DFT results

According to r²SCAN+rVV10, barium lead tungsten oxide (BaPbWO$_6$) (space group P312, No. 149) (remark: doubtful) has a hole eff. mass (directional harmonic avg.) of 4.635 mₑ. According to r²SCAN, calcium aluminum titanium oxide (CaAl$_2$TiO$_6$) (space group R$\bar{3}$, No. 148) (remark: doubtful) has a hole eff. mass (directional harmonic avg.) of 1.051 mₑ. According to r²SCAN, Li$_2$AgPSe$_3$S (space group Cm, No. 8) has a hole eff. mass (directional harmonic avg.) of 1.007 mₑ, a maximum phonon frequency at Γ (simulation cell) of 506.1 cm-1 and an alloy formation enthalpy from the I$\bar{4}$2m parent compounds Li$_2$AgPS$_4$ and Li$_2$AgPSe$_4$ of 1.474 meV atom⁻¹. According to TM, NaK2Br3 (space group I4/mmm) has a hole eff. mass (directional harmonic avg.) of 1.412 mₑ. According to r²SCAN, ordered ZnS$_{0.5}$Se$_{0.25}$Te$_{0.25}$ (space group I$\bar{4}$, No. 82) has a hole eff. mass (directional harmonic avg.) of 0.386 mₑ. At the WC level, ordered Hg$_{0.5}$Mg$_{0.5}$Se$_{0.75}$Te$_{0.25}$ (space group P$\bar{4}$m2, No. 115) shows a hole eff. mass (directional harmonic avg.) of 0.163 mₑ. At the MVS level, Rb$_4$H$_3$Cl (space group Pm$\bar{3}$m, No. 221) shows a hole eff. mass (directional harmonic avg.) of 1.403 mₑ. According to PBEsol+SOC, SbLaO3 (space group R3m) has a hole eff. mass (directional harmonic avg.) of 1.333 mₑ. According to r²SCAN, CaMg2NAs (space group P4/mmm) has a hole eff. mass (directional harmonic avg.) of 0.172 mₑ. At the GGA-PBEsol level, HfSn$_2$GeO$_8$ (space group Immm, No. 71) shows a hole eff. mass (directional harmonic avg.) of 1.597 mₑ, a shear modulus (VRH average) of 92.95 GPa, a modulus of elasticity (Hill average) of 241.6 GPa, a Poisson's ratio (Voigt–Reuss–Hill average) of 0.300 and a speed of sound (longitudinal, polycrystalline) of 6.650 km/s. At the BLYP+SOC level, magnesium zinc selenide (MgZn$_2$Se$_3$) (space group P6$_3$mc, No. 186) shows a hole eff. mass (directional harmonic avg.) of 0.309 mₑ. At the SOGGA level, Sn2F3Cl (space group Cmcm) shows a hole eff. mass (directional harmonic avg.) of 0.999 mₑ.